{"compound": "hydrogenated silicon nitride glass (SiN:H, H atomic fraction 20%) represented by Si₄₄N₆₂H₂₆", "system": "reaction Si-H + H2 → Si-H + H2 of one molecule with one Si-H bond, at one 1.45 Å bond picked as typical, with the attacked Si bonded to 1 H and 3 N, and the leaving H to 1 Si, at the transition state", "method": "r2SCAN+rVV10", "remark": "the glass is a bond-switching model; a higher saddle may lie on the way", "imaginary wavenumber with the rest of the glass held still [cm-1]": 547, "distance from the attacked Si to the leaving H [Å]": 1.69, "distance from the attacked Si to the molecule's attacking H [Å]": 1.54, "distance from the molecule's attacking H to the transferred H [Å]": 1.89, "distance from the leaving H to the transferred H [Å]": 0.90}
{"compound": "Si₃₆F₈O₆₈ model of FSG (SiOF) containing 7 atom % F", "system": "reaction Si-F + NH3 → Si-NH2 + HF of one molecule with one Si-F bond, at one 1.58 Å bond picked for a low product, with the attacked Si bonded to 1 F and 3 O, and the leaving F to 1 Si, at the transition state", "method": "r2SCAN+rVV10", "remark": "the glass is a bond-switching model", "imaginary wavenumber with the rest of the glass held still [cm-1]": 222, "distance from the attacked Si to the leaving F [Å]": 2.40, "distance from the attacked Si to the molecule's N [Å]": 1.80, "distance from the molecule's N to the transferred H [Å]": 1.09, "distance from the leaving F to the transferred H [Å]": 1.45}